First-principles data

HfNi5 [F-43m], -1.5% uniaxial strain along [110]; PBE (remark: doubtful); magnetic moment per atom: 0.1 μB/atom